crystal, symmetry, theory, result
PdV₃O₉, C2/c, DFT-r2SCAN, formation energy from the elements -2.06 eV atom⁻¹
HfCuGaGe, P4/nmm, DFT-r2SCAN, "lightness (L*) 73; CIE 1976 a* coordinate 8; CIELAB b* (+ yellow, − blue) 1; C* value in CIELAB color space 8"